Formula; Symmetry; System; Method; Volume per atom [Å^3/atom]
LaPdGe₂Si; I4mm, tetragonal; biaxial ε_∥ = +2%, (100) plane; MACE-MPA-0 (machine-learned potential); 20
BeHgZnS3; P3m1; -; DFT (PBEsol); 19
KBaHgSb (potassium barium mercury antimonide); F-43m, cubic; -; DFT-LDA; 32
CaWS₄ (calcium tungsten sulfide); I4₁/a, tetragonal; -; optB88-vdW; 24